First-principles data

B3LYP-D4/C-PCM with 12 explicit outer waters gives aqueous [Au(C2H3O2)(H2O)] (linear, singlet, ligand bound by 1 carboxyl O; ligand, in any protonation state: acetate) a mean length of the Au–O bonds to the ligand's carboxyl donors of 2.038 Å, a mean bond length ⟨Au–Ow⟩ of 2.058 Å, a hydrogen-bond number NHB (donor: solute, acceptor: outer waters) of 2 and a number of solute–outer water hydrogen bonds with the solute as acceptor of 4.
B3LYP-D4/C-PCM with 12 explicit outer waters gives Au(C₂O₄)(H₂O)⁻ (aq) (linear, singlet, ligand bound by 1 carboxyl O; ligand, in any protonation state: oxalate) a mean length of the Au–O bonds to the ligand's carboxyl donors of 2.039 Å, a mean bond length ⟨Au–Ow⟩ of 2.057 Å, a hydrogen-bond number NHB (donor: solute, acceptor: outer waters) of 2 and a number of solute–outer water hydrogen bonds with the solute as acceptor of 5.